{"formula": "InSb2Se", "sg": "R3m", "xc": "HSE06+D3(BJ)", "theoretical E_gap [eV]": 0.00}
{"formula": "HfZrTiN3", "sg": "P-6m2", "case": "C_N (next to 3 Hf, 2 N and 3 Ti), substituted fraction x = 1/24", "xc": "DFT-r2SCAN", "density of states within about 0.4 eV of the Fermi energy [states/eV per atom]": 0.272}
{"formula": "Ni8Si7Ge", "sg": "R3", "xc": "DFT-r2SCAN", "mean atomic volume [Å³/atom]": 11.3}
{"formula": "Y5Sn3", "sg": "I4/mcm", "case": "(101) face, t_film = 13.5 Å", "xc": "DFT-PBEsol", "E_surf [J/m²]": 1.06}
{"formula": "Al3GaSb3As", "sg": "R3m", "case": "Al_As^0, periodic cell with 32 atoms", "xc": "DFT-HSE06", "largest local magnetic moment (spin contribution) [μB]": 0.112}
{"formula": "Mg3La4Sc", "sg": "P4/mmm", "xc": "DFT-r2SCAN", "density of states within about 0.2 eV of the Fermi energy [states/eV per atom]": 1.119}
{"formula": "ordered Sn0.25Si0.75O2", "sg": "P-4m2", "xc": "PBEsol+D3(BJ)", "theoretical E_gap [eV]": 3.64}
{"formula": "IrInO4", "sg": "I41md", "case": "(110) surface, 9.3 Å film", "xc": "optB88-vdW", "E_vac − E_CBM [eV]": 6.30}
{"formula": "Mg4Au3As", "sg": "R-3m", "case": "Cd_Au (14-fold site), substituted fraction x = 1/12", "xc": "HSE12s", "density of states within about 0.4 eV of the Fermi energy [states/eV per atom]": 0.249}
{"formula": "CsRbSn2O3", "sg": "R-3m", "xc": "DFT-HSE06", "theoretical largest Eg near the Fermi energy [eV]": 1.801, "theoretical ε(lowest unoccupied) − ε(highest occupied) [eV]": 1.801}
{"formula": "In4N3P", "sg": "P3m1", "case": "Sn_In (site 2 of 4), substituted fraction x = 1/16", "xc": "DFT (LDA)", "density of states within about 0.4 eV of the Fermi energy [states/eV per atom]": 0.108}
{"formula": "K3Ag3Os3I2Cl16", "sg": "P1", "case": "middle pair", "xc": "DFT-HSE06", "remark": "doubtful: it includes the strain energy of another functional's geometry", "pair association energy (negative favors association) [eV]": -0.072}
{"formula": "BaMnAl3", "sg": "Pm-3m", "xc": "DFT-r2SCAN", "bulk elastic modulus [GPa]": 71}
{"formula": "BaAsF", "sg": "Cmcm", "case": "(110) face, t_film = 8.5 Å", "xc": "DFT-r2SCAN", "theoretical E_gap [eV]": 0.00}
{"formula": "Fe2Ge8As3P5", "sg": "P1", "xc": "DFT-HSE06", "theoretical E_gap [eV]": 1.64}
{"formula": "Cs2AgNbS4", "sg": "Fddd", "case": "(010) face, t_film = 17.6 Å", "xc": "DFT-r2SCAN", "E_vac − E_CBM [eV]": 2.96}
{"formula": "Ca2CdO3", "sg": "P-3m1", "case": "F_O (next to 3 Ca and 3 Cd), substituted fraction x = 1/12", "xc": "DFT-HSE06", "theoretical largest Eg near the Fermi energy [eV]": 3.047, "theoretical ε(lowest unoccupied) − ε(highest occupied) [eV]": 0.000}
{"formula": "wolframite-type indium vanadate", "case": "(001) face, t_film = 7.4 Å", "xc": "PBEsol+U", "E_vac − E_CBM [eV]": 4.69}
{"formula": "IrB3", "sg": "P-6m2", "xc": "r2SCAN+D3(BJ)+SOC", "formation enthalpy [eV atom⁻¹]": 0.00}
{"formula": "YRuSi", "sg": "P4/nmm", "case": "(100) face, t_film = 18.7 Å", "xc": "OFR2", "remark": "doubtful: it includes the strain energy of another functional's geometry", "E_surf [J/m²]": 1.82}
{"formula": "ordered TiSi0.75Ge0.25", "sg": "P2/m", "case": "V_Si^0 (site 3 of 3), periodic cell with 32 atoms", "xc": "DFT-r2SCAN", "avg. 1NN radial relaxation around the defect (+ outward, − inward) [angstrom]": -0.015, "maximum atomic displacement in the host lattice [angstrom]": 0.090}
{"formula": "NiAs-type SnCu", "case": "Pt_Sn, substituted fraction x = 1/16", "xc": "DFT-r2SCAN", "unit cell dimension a [angstrom]": 4.109, "length of lattice vector c [angstrom]": 5.011, "average nearest-neighbor distance at the 6-coordinate dopant site [angstrom]": 2.633, "ΔV_atom/V_atom [%]": -1.399}
{"formula": "Ti7Co3", "sg": "P63mc", "case": "V_Ti^0 (site 1 of 3), 40-atom simulation cell, Ti-rich chemical potentials", "xc": "DFT-r2SCAN", "ΔEf [eV]": 2.15}
{"formula": "Ca4GeS5", "case": "(100) film, about 9 Å thick (on the ordered crystal's own axes), with Zn for the outermost Ca", "xc": "TM", "ionization energy [eV]": 5.42}